Simulation summary

PBEsol on HSE06 geometries gives silicon-site aluminum neighboring silicon-site hafnium in beta-trisilicon tetranitride (charge 0, spin 1/2, about Cs symmetry, nucleus: Si with 4 N at 1.69 to 1.77 Å, 3.39 Å from the atom with the most spin, mean of 2 alike) a site spin magnetisation (Voronoi-cell integration) of 0.002 electrons. r²SCAN+rVV10 with PBEsol's Born charges and ε∞ predicts that perovskite SrZrO3 with 1 Sc and 1 Nb both substituting for Zr per 8 formula units (lowest-energy arrangement found, stress-free relaxation, SG P-1, pseudocubic axes chosen so a ≤ b ≤ c, single domain at 0 K with strain fixed) (remark: not checked against measurements) has an effective dielectric constant along the c axis over a ±1 MV/cm field range of 40.6, a polarization change ΔP along c under an applied field of 1 MV/cm of 3.50 μC cm⁻² and a stored energy density U under an electric field of 1 MV/cm along c of 1.73 J/cm³. HISS predicts that a vacancy of Hf next to interstitial H in monoclinic HfO2 (P21/c) (net spin 1 μB at charge -2 and 0 μB at charge -3) (remark: one charge is never the lowest (negative U); the host also self-traps holes; such values missed their lab check) has an Eem for hole capture at q = -3 (vertical, if radiative) of 0.62 eV and a vertical optical transition energy for hole ionization at q = -2 of 3.95 eV. B3LYP-D4/C-PCM predicts that the first transition state in the aqueous cleavage of the Ga-As bond of Ga(OH)2(H2O)-AsH2 (a cluster model of GaAs) by OH⁻ (no further explicit waters, etchant at 1 mol/L, hydrolysis; at this point: Ga-O forms and Ga-As breaks) has an absolute value of the imaginary frequency of 102 cm-1. r²SCAN+rVV10 gives individual Cd atom on a free-standing 1H-MoSe2 membrane with a defect cut from its upper face by removing one Mo and three Se atoms bonded to it (adsorption site on approach from below) (remark: this method missed its lab check) a z − z_mid, with z_mid the mid-plane of the sheet of -1.89 Å. PBEsol ΔSCF on r²SCAN+rVV10 geometries gives a surface O atom (bonded to H and Zn, and to Sn of the adsorbate; donating an H bond to O; 0.6 Å above the adsorbate-free surface's top heavy atom) beside the adsorbed product of the step O-SnMe(NMe2)2* + H2O → O-SnMe(NMe2)(OH)* + HNMe2 (earlier: SnMe(NMe2)3 binds at O-H and loses NMe2 as HNMe2) on (0001)-oriented wurtzite-phase ZnO, surface-hydroxylated to 5.6 bridging OH groups/nm² (adsorbate coverage of 0.92 per nm²) (remark: its lab check passed, but had no case like this; the slab has an unscreened polarization field; the slab's own field lowers the top's lines by roughly 0.2 eV against the substrate's; the product may have lower forms) an O 1s core ionization energy (relative to the vacuum level of the surface with no adsorbate, calibrated using one experimental peak) of 534.41 eV and a XPS chemical shift of O 1s from the substrate component of 0.89 eV. ωB97M-V/SMD//B3LYP-D4 with no outer waters gives [Pb(C3H3O4)(H2O)3]+ in water (roughly square pyramidal, singlet, ligand bound by 2 carboxyl O, protonated at carboxyl O; ligand, in any protonation state: malonate) a lowest lead–carboxyl oxygen Wiberg bond order of 0.18, a maximum bond order (Wiberg) between Pb and a coordinated carboxyl O of 0.30, a smallest Pb–O(water) Wiberg bond index (WBI) of 0.21 and a maximum Pb–OH₂ Wiberg bond index of 0.23. BEEF-vdW on rev-vdW-DF2 geometries gives an ordered monolayer of the carboxylic acid C7HF5O2 (R-COOH → RCOO* + ½ H2, R = pentafluorophenyl) on bare TiN(100) (3.74 molecules per nm², 2 per cell) (remark: this kind of calculation missed its lab check; such changes were mostly too negative) a coating-induced work function change of 1.87 eV. r2SCAN gives Zn at the Σ3(111)[1-10] coherent twin boundary in fcc Rh (replacing Rh, 1.33 solute atoms per nm²) a nearest-neighbour Zn–Rh spacing (minimum) of 2.69 Å, a Bader-analysis charge state of the zinc solute (negative = electrons gained) of 0.51 e and a solute-induced expansion normal to the boundary (relative to the clean boundary) of 0.00 Å. ωB97X-D3(BJ) gives the initial complex of MoF5 with SiH(CH3)3 on the gas-phase ligand-exchange pathway to MoHF4 + SiF(CH3)3 (spin doublet) a distance between the Si and F atoms that become bonded in the reaction of 3.20 Å and a Mayer bond order of the Si–F bond formed in the reaction of 0.00. RPBE//rev-vdW-DF2 predicts that the reaction Ir(MeCp)(cod)* + O* → Ir(MeCp)* + cyclo[CH(O)CH2CH2CHCHCH2CH2CH]* on Ir(111) precovered with 7.4 O per nm² (1.61 nm² cell, cod: 1,5-cyclooctadiene) (remark: the clean surface's value is doubtful; DFT didn't follow the whole path; it binds differently on the clean surface; the clean surface's cell may differ in width) has a transition-state energy relative to that on the clean surface, both referenced to the gas phase of 0.88 eV. r²SCAN ΔSCF on HSE06 geometries predicts that an O atom (bonded to 2 Al at 1.73 to 1.76 Å with an angle of 115°; 3.3 Å from the defect's centre; 4.7 Å into the amorphous Al2O3 from the other interface) at an O vacancy (charge 0; 5.2 Å into the amorphous Al2O3 from the interface) in a stack of amorphous Al2O3 with an amorphous ZrO2 overlayer (remark: atoms' shifts narrowly missed their lab check; one small model of the interface; includes this model's interface dipole) has an O 1s binding energy shift relative to the average inside the defect-free amorphous ZrO2 of 0.33 eV.